Calculated properties

| Formula | Space group | Method | Remark | ΔE_mix vs. R3 Lu₂GaAlO₆ and R3 Lu₂ScAlO₆ [meV/atom] |
|---|---|---|---|---|
| Lu4ScGaAl2O12 | R3 | PBE | doubtful: it includes the strain energy of another functional's geometry | 1.655 |